{"formula": "In2AlSb3", "sg": "Imm2", "xc": "DFT-r2SCAN", "volume [Å³/atom]": 33.1}
{"formula": "thiospinel NiCo₂S₄", "case": "neutral S on the Ni site (SNi), 28-atom cell", "xc": "DFT-r2SCAN", "density of states within about 0.4 eV of the Fermi level [states/eV per atom]": 0.545}
{"formula": "Fe1 Hf1 In1 Rh1", "sg": "F4̄3m, cubic", "case": "neutral Hf on the In site (HfIn), 32-atom cell", "xc": "DFT-HSE06", "density of states within about 0.4 eV of the Fermi level [states/eV per atom]": 0.478}
{"formula": "Mg3Ga2SnO8", "sg": "Cm", "xc": "DFT-PBEsol", "calculated widest gap near the Fermi level [eV]": 2.326, "calculated gap between filled and empty levels [eV]": 2.326}
{"formula": "Bi1 Se1 Y1", "sg": "P4/nmm, tetragonal", "case": "(100) face, 6.3 Å film", "xc": "TASK", "work function [eV]": 4.23}
{"formula": "LaZrNO2", "sg": "Pnma", "case": "P substituting for N, 1 in 8", "xc": "DFT-PBEsol", "remark": "doubtful: the cell isn't fully relaxed", "substitution energy [eV]": 2.26}
{"formula": "Mo5 Ta3", "sg": "I4mm, tetragonal", "case": "neutral Ta monovacancy (VTa) (next to 8 Mo and 6 Ta), 32-atom cell", "xc": "DFT-HSE06", "density of states within about 0.4 eV of the Fermi level [states/eV per atom]": 0.501}
{"formula": "Ir1 Mo1 Ti1 Zr1", "sg": "F4̄3m, cubic", "case": "neutral Mo on the Ir site (MoIr), 32-atom cell", "xc": "HISS", "density of states within about 0.4 eV of the Fermi level [states/eV per atom]": 0.592}
{"formula": "Ca1 Ga2 La1 Pd4", "sg": "P6̄m2, hexagonal", "case": "(112̄0) face, 4.4 Å film", "xc": "DFT-PBEsol", "calculated band gap [eV]": 0.00}
{"formula": "Ag2 O4 Se1", "sg": "Fddd, orthorhombic", "case": "(001) face, 9.4 Å film", "xc": "r2SCAN+D3(BJ)", "electron affinity [eV]": 5.33}
{"formula": "MgMoN2", "sg": "P63/mmc", "case": "Ru substituting for Mg, 1 in 8", "xc": "AM05", "remark": "doubtful: it includes the strain energy of another functional's geometry", "substitution energy [eV]": 4.84}
{"formula": "Al9 Mg5", "sg": "R3̄m, rhombohedral", "case": "Pb-on-Al substitution (PbAl) (site 1 of 3), 1 in 36", "xc": "DFT (LDA)", "remark": "doubtful: it includes the strain energy of another functional's geometry", "substitution energy [eV]": 0.31}
{"formula": "Ga1 In4 Se2 Te3", "sg": "Cm, monoclinic", "case": "neutral Se monovacancy (VSe) (next to 3 Ga and 3 In), 30-atom cell, from the pure elements", "xc": "DFT-r2SCAN", "remark": "doubtful: it includes the strain energy of another functional's geometry", "formation energy [eV]": 1.36}
{"formula": "MnVSb2O8", "sg": "Cmmm", "xc": "DFT-r2SCAN", "density of states within about 0.4 eV of the Fermi level [states/eV per atom]": 0.241, "spin polarisation near the Fermi level [%]": 99.08, "largest spin moment on one atom [μB]": 3.844}
{"formula": "Hf6 Pt3 Re1 W2", "sg": "Cmmm, orthorhombic", "xc": "DFT (LDA)", "density of states within about 0.4 eV of the Fermi level [states/eV per atom]": 0.619}
{"formula": "In1 Se3 Sn1", "sg": "P3̄1m, trigonal", "case": "ultrathin sheet, 1 layer", "xc": "PET-OMat-S (machine-learned potential)", "remark": "doubtful: it includes the strain energy of another functional's geometry", "formation energy [eV/atom]": -0.36}